First-principles data

monoclinic hafnium oxide, Ru_i migration, +1 charge state, unpaired electrons: 1
functional: HSE06
migration barrier within the (1 0 0) plane: 3.26 eV

IrPt3Si4 (Pm), (100) surface, ending in Si over IrPt, Si and Si and, on the other side, ending in Si over 2 Pt
functional: r²SCAN
mean surface energy γ: 2.03 J m⁻²
average tensile surface stress (τ11 + τ22)/2: 2.3 N/m

15R-SiC (R3m), C vacancy, site 3a at 0 0 0.32
functional: DD-RSH-CAM
(2−/−) CTL above the VBM: 3.05 eV
(2−/−) CTL below the CBM: 0.02 eV

Mn3TiO8 (R-3m)
functional: r2SCAN+U+rVV10
E_exfol: 21.4 meV/Å²
exfoliation energy: 52 meV atom⁻¹
E_exf (lower-energy stacking): 21.7 meV/Å²
ionization potential (IP) of the isolated layer: 8.79 eV

Ca2ZnN2 (I4/mmm), native Ca interstitial
functional: HSE06
remark: further charges may be stable
(+/2+) CTL above the VBM: 0.70 eV
(+/2+) CTL below the CBM: 0.95 eV

SrFe2OS2 (Pmmn), (031) slab, terminated by a half-occupied layer of O over 2 S
functional: r²SCAN
local magnetic moment of the topmost Fe atoms: 2.99 μB

lithium nitrate (LiNO3) (R-3c), (10-11) slab, terminated by a half-occupied layer of LiO2 over NO
functional: r²SCAN
filled surface-state position with respect to the VB maximum: 0.26 eV
mean in-plane tensile surface stress: 0.0 N/m

ZrS2Cl2 (C2/m)
functional: r2SCAN+rVV10
S–S nearest-neighbor distance: 2.06 Å
minimum zirconium–chlorine bond distance d_min: 2.55 Å

CsNaTiO3 (Cmcm), Cs vacancy
functional: r2SCAN with HSE06 band edges
remark: further charges may be stable
full width at half maximum of the emission band at room temperature for electron capture at charge 0: 0.62 eV

Na2HfSi2O7 (P-1), Al substitutional on Si, Wyck. 2i, x/a = 0.27, y/b = 0.85, z/c = 0.85
functional: r2SCAN with HSE06 band edges
(−/0) CTL above the VBM: 1.76 eV
(−/0) CTL below the CBM: 4.71 eV

IrF3 (R-3c), S on F's site
functional: r2SCAN with HSE06 band edges
ZPL (h⁺ capture at q = -1): 2.53 eV
reorganization energy for hole capture by the q = -1 defect: 0.18 eV
avg. phonon energy (h⁺ capture at q = -1): 45 meV
lower-bound estimate of the Huang–Rhys parameter S for hole trapping in charge state -1: 3.9
classical activation barrier to radiationless hole capture at a centre of charge -1: 7.91 eV
peak photon energy emitted if hole capture by the -1 charge state is radiative: 2.36 eV

zinc-blende ZnSe (F-43m), In on Zn's site next to a vacancy of Zn
functional: r²SCAN
pairing energy (positive means attraction) for In_Zn^{+} + V_Zn^{-} → (In_Zn-V_Zn)^{0}: 0.56 eV
pairing energy (positive means attraction) for In_Zn^{+} + V_Zn^{2-} → (In_Zn-V_Zn)^{-}: 0.82 eV

barium hydroxybromide (Ba(OH)Br) (Pnma), (101) slab, terminated by Br over H
functional: r²SCAN
out-of-plane displacement of outer bromine atoms (positive away from the slab centre): -0.01 Å

V3S (P42/nbc), (110) surface, ending in V over 2 V
functional: r²SCAN
surface energy per unit area: 1.7 J m⁻²

barium digermanate (BaGe2O5) (Cmce), vacancy on the O sublattice, 8e (0.25, 0.25, 0.25)
functional: HSE06
remark: further charges may be stable
(0/2+) CTL above the VBM: 3.15 eV
(0/2+) CTL below the CBM: 0.76 eV

Ga4TiO8 (C2/m), Nb on Ti's site
functional: HSE06
remark: further charges may be stable
(0/+) CTL above the VBM: 3.53 eV
(0/+) CTL below the CBM: 0.73 eV

Ti4GeSi7 (P-1), neutral vacancy on the Ti sublattice, 2i, frac. coords. 0.0 0.29 0.45, μ_Ti at the Ti-rich limit
functional: r²SCAN
formation energy: 2.8 eV

LaBiCu2O2Se2 (P4mm), vacancy on the La sublattice
functional: HSE06
(−/0) CTL above the VBM: 0.01 eV
(−/0) CTL below the CBM: 1.00 eV
(2−/−) CTL above the VBM: 0.04 eV
(2−/−) CTL below the CBM: 0.97 eV
(3−/2−) CTL above the VBM: 0.09 eV
(3−/2−) CTL below the CBM: 0.92 eV

zinc germanium arsenide (ZnGeAs2) (R3m), (10-11) slab, terminated by As over Ge and, on the other side, terminated by Zn over As
functional: r²SCAN
mean surface energy γ: 0.83 J m⁻²
average tensile surface stress (τ11 + τ22)/2: 2.2 N/m

Mg4CdS5 (I-4m2), F on S's site, site 4f at 0 0.5 0.05
functional: r2SCAN with HSE06 band edges
ZPL (h⁺ capture at q = -1): 2.34 eV
reorganization energy for hole capture by the q = -1 defect: 0.88 eV
avg. phonon energy (h⁺ capture at q = -1): 24 meV
lower-bound estimate of the Huang–Rhys parameter S for hole trapping in charge state -1: 36.7
classical activation barrier to radiationless hole capture at a centre of charge -1: 0.61 eV
peak photon energy emitted if hole capture by the -1 charge state is radiative: 1.46 eV

L12 MnPt3, (111) slab, terminated by MnPt3 over MnPt3
functional: r²SCAN
surface energy per unit area: 1.8 J m⁻²

defect chalcopyrite zinc thiogallate (I-4), (100) slab, terminated by a half-occupied layer of S over ZnGa2
functional: r²SCAN
calculated surface band gap: 2.05 eV

Lu0.5Sc1.5Si2O7 (C2/m), random alloy
functional: r²SCAN
atomic volume: 12 Å3/atom

Ca8In3 (P-1), (010) slab, terminated by a half-occupied layer of Ca2In over Ca
functional: r²SCAN
work function Φ: 3.0 eV